DFT results

β-Si₃N₄, complex of a Ti-on-Si substitution and a P-on-Si substitution (Ti_Si–P_Si), charge -2, C1 symmetry, local vibrational mode: the only one found about its light atoms, mostly of atoms other than the defect's P, in a phonon gap
functional: PBEsol at r2SCAN's lattice
remark: its lab check passed, but had no case like this
wave number within the harmonic approximation: 787 cm^-1